With RPBE//rev-vdW-DF2, we obtain for Al(N(CH3)2)Cp adsorbed on Al-terminated NiAl(100) (remark: the same calculation in rev-vdW-DF2 missed its lab check; an adsorbate's ring lies on the surface, and has nearly left its metal) a formation energy (against Al(s), CH4(g), NH3(g) and H2(g)) of 7.31 eV. Calculations on CH2CH2OH on Ir(111) in the presence of preadsorbed acac (3.1 ligands/nm²) (1.61 nm² cell, acac: acetylacetonate) with r2SCAN+rVV10//rev-vdW-DF2 (remark: the same calculation in rev-vdW-DF2 missed its lab check on clean surfaces; the layer rearranges into a lower form than its reference; the layer has a lower arrangement that the search missed; the search may have missed a lower arrangement of the layer) yield a formation energy (against CH4(g), H2O(g) and H2(g)) of 1.87 eV. Calculations on Mo(cyclo[C(CH2)CHCHCHCHCH])(PhMe) adsorbed on Mo(110) precovered with 9.1 O per nm² (1.75 nm² cell) with rev-vdW-DF2 (remark: this method missed its lab check on clean surfaces) yield a formation energy (against Mo(s), CH4(g) and H2(g)) of 12.51 eV.